Simulation summary

Task: estimate the HSE result for wurtz-kesterite Ag2CdSnS4.
Answer: theoretical band gap 1.58 eV

Q: What does GGA-PBE give for CaZrGeO5 (space group P-1)?
A: The theoretical band gap is 3.71 eV.

Task: estimate the r2SCAN+U result for LiCoAlF6 (space group P312).
Answer: theoretical band gap 4.14 eV

Task: estimate the r2SCAN+rVV10 result for Rb2AgPdCl6 (space group Fm-3m).
Answer: theoretical band gap 0.00 eV

Q: What does HSEsol give for BeGaBS4 (space group P1)?
A: The theoretical band gap is 3.02 eV.

Q: What does r²SCAN give for MgSiO2(OH)2 (space group Pm)?
A: The theoretical band gap is 5.89 eV.

Task: estimate the GW (G0W0@r2SCAN) result for K2AgVS4 (space group Fddd) (start: r²SCAN).
Answer: theoretical band gap 2.74 eV

Task: estimate the r²SCAN result for Fe4Ga (space group R-3m).
Answer: theoretical band gap 0.00 eV